crystal	system	theory	remark	min E$_{seg}$ vs. substitutional solute in bulk RuAl (E$_{seg}$ < 0: segregation favored) [eV]
Si substituting for Ru at the Σ3 (111)[1-10] symmetric tilt grain boundary in RuAl with the CsCl structure	solute concentration at the boundary of 1 atom/0.62 nm²	RPBE	not checked against measurements	-1.32